| Formula | Space group | Method | Theoretical VBM–CBM gap [eV] |
|---|---|---|---|
| NaIn(CO3)2 | R-3 | DFT-HSE06 | 5.46 |